DFT results

LAK on r2SCAN geometries predicts that an O atom (bonded to 3 In; 3.04 Å from the defect) at an O vacancy holding one H (charge -1; as H on metal; the missing O was bonded to 2 In and 1 Ga; nearest metals In at 1.8 Å, Ga at 2.1 Å, In at 2.4 Å, In at 3.5 Å and Ga at 3.5 Å) in amorphous InGaZnO4 (cooled at 270 K/ps) (remark: such values missed their lab check; a learned potential made the glass; it may ionize in a larger cell; metals trap two of the electrons, and in HSE06 such forms are almost never as stable as charge +1) has a quadrupole coupling C_Q of ¹⁷O of 4.32 MHz.